Calculated properties

silicon dangling bond back-bonded to three silicon atoms near the interface of Si2N2O with Si(001), 1.0 Å into the Si from interface 2, total charge 0, reaction: Si• + HF → Si-F + H by LC-ωPBE (remark: one path at one site in one model; a route with other bond changes is lower; the released atom ends up bonded, not free; an end point may not be fully relaxed; not checked against measurements) => apparent reaction barrier measured from the isolated neutral dangling bond and gaseous HF 1.71 eV